Computed values

4H-SiC (P6_3mc), boron–boron defect pair (B(C)–B(C)), 4H polytype, charge -1, spin 1/2, on the quasi-cubic site of C and the quasi-cubic site of C, about Cs symmetry, nucleus: Si with 3 C at 1.88 to 1.91 Å and 1 B at 1.96 Å, 1.96 Å from the atom with the most spin, mean of 2 alike; r2SCAN on HSE06 geometries; net spin on the atom (in its Voronoi cell): 0.060 electrons
a-Al2O3 with a surface OH coverage of 7.2 per nm², reaction C3H7Cl2Si* + H2 → C3H8Cl2Si + H* at a full inhibitor layer of trichloro(propyl)silane (bound by Si(nPr)Cl3 + H* → SiC3H7Cl2* + HCl; 2.7 per nm²), 1.11 nm² surface unit cell, gas-phase pressure of 10 Pa; transition-state theory on r2SCAN+rVV10 (remark: this method missed its lab check on layers' densities and losses; one patch of a glass that a learned potential made; other bonds change too; the slab has a lower form); Arrhenius activation energy of desorption of the gaseous product (250 °C): 0.74 eV; log10 of the prefactor of desorption of the gaseous product in s⁻¹ (250 °C): 18.4; log10 of the rate constant of desorption of the gaseous product in s⁻¹ (250 °C): 11.2
fluorine–hafnium neutral-atom pair in isolation, lowest-lying state found, measured from the free-atom dissociation limit; scalar-relativistic LDA (remark: not checked against measurements); interaction energy (0.5 Å apart): 934.7 eV; interaction energy (0.6 Å apart): 505.8 eV; interaction energy (0.7 Å apart): 278.9 eV
heavily doped β-Ga2O3 (C2/m) in which W occupies 2.5% of the Ga positions (N_W = 9.5×10²⁰ cm⁻³), ordered array of neutral impurities, 6 nearest-neighbor O, pure host's r2SCAN lattice, spin-orbit coupling neglected; r²SCAN (remark: not checked against measurements; dopant states pin the Fermi level, so the carrier count is an estimate); computed mean energy of the majority-spin W d level in the gap (above the valence band edge): 2.95 eV; computed bottom of the majority-spin W d level in the gap (above the valence band edge): 2.90 eV; computed top of the majority-spin W d level in the gap (above the valence band edge): 3.08 eV; filling of the majority-spin W d level in the gap: 100 %; share on W of the majority-spin W d level in the gap: 79 %
a free-standing (010) film of 6 cation layers cut from polar orthorhombic (Pca21) Hf0.5Zr0.5O2, polar axis c, Hf and Zr in alternate planes, bare; r2SCAN+rVV10 (remark: this method missed its lab check); change from the bulk in the spacing between cation layers 1 and 2 (counted from the surface, mean of both faces): -3.4 %; change from the bulk in the spacing between cation layers 2 and 3 (counted from the surface, mean of both faces): 0.3 %; change from the bulk in the spacing between cation layers 3 and 4 (counted from the surface, mean of both faces): -0.7 %
Al2Cu (I4/mcm), iodine interstitial migration, kick-out path with I replacing lattice Al, fastest axis [001]; PBEsol + harmonic transition-state theory on rescaled r2SCAN geometries and vibrations (remark: not checked against measurements; the small cell strains the interstitial, raising its energy; the small cell strains the saddle, raising its energy; the whole cell distorts at a saddle, so it may depend much on the cell's size; one saddle of the network is mostly a move of host atoms, with an assumed prefactor; most of the impurity would be trapped at vacancies, so a measured diffusivity would be lower); log10 of the diffusivity in m²/s (100 °C): -16.8; log10 of the diffusivity in m²/s (400 °C): -12.3; log10 of the diffusivity in m²/s (800 °C): -10.3; activation energy of diffusion (Arrhenius slope at 400 °C): 0.73 eV; log10 of the diffusion prefactor D0 in m²/s (400 °C): -6.8
(20-21)-oriented VSi2 surface (P6_222), outer planes as cut: VSi2/Si/VSi/VSi2 at depths of 0.0/0.6/0.7/1.3 Å; rev-vdW-DF2 (remark: not checked against measurements); surface energy: 2.45 J/m²
zinc blende Al0.67Sc0.33N with Lu on 12.5% of the cation sites, stress-free, one quasi-random Al26Sc16Lu6N48 cell; HSE06 on r2SCAN+rVV10 geometries (remark: this method missed its lab check); computed band gap (counting any defect levels): 3.71 eV
a free-standing (001) film of 6 cation layers cut from polar orthorhombic (Pca21) ZrO2, polar axis c, at -3% biaxial strain, with 1 × (OH⁻ added on the positive face and H⁺ added on the negative face) per 25 Å² cell; one-shot HSE06 on r2SCAN+rVV10 orbitals and geometries (remark: not checked against measurements); surface energy (mean of both faces, relative to the equally strained crystal and free H2O at 0 K): 1.17 J/m²; energy relative to the bulk monoclinic (P21/c) phase without strain and free H2O at 0 K: 453.9 meV per cation; energy of the equally strained crystal that it was cut from relative to the bulk monoclinic (P21/c) phase without strain: 147.2 meV per cation
otherwise clean Si(001)-2×1, with one P atom just under the site, reaction H* + H* → H2(g) (recombinative desorption) at neighbouring atoms of two dimers in one row (Si-H and Si-H), 2.36 nm² cell; rev-vdW-DF2//r2SCAN+rVV10 (remark: not checked against measurements; a bare dimer is flat rather than buckled in some state); reaction energy (to the separated products): 1.75 eV; reaction energy (to the adsorbed products, before desorption): 2.25 eV
amorphous phase of In-Ga-Zn-O with 2:1:3 cation stoichiometry, Ga atom (bonded to 4 O; to 5 O without the defect; 2.27 Å from the defect) at an O vacancy (charge +2; the missing O was bonded to 2 In, 1 Ga and 1 Zn; nearest metals In at 2.2 Å, Ga at 2.3 Å, In at 2.3 Å, Zn at 2.9 Å and Zn at 3.4 Å); HSE06 on r2SCAN geometries (remark: such values missed their lab check; a learned potential made the glass; includes a lasting rearrangement of the glass; the sign means little, as η is near 1); quadrupole coupling C_Q of ⁷¹Ga: -12.7 MHz
SiMe3(OMe) adsorbed on bare RuAl(110), molecularly adsorbed at 1.00 per nm²; r2SCAN+rVV10 (remark: this method missed its lab check; at best metastable, as a reacted form is lower in r2SCAN+rVV10); adsorption energy (negative if bound): -1.04 eV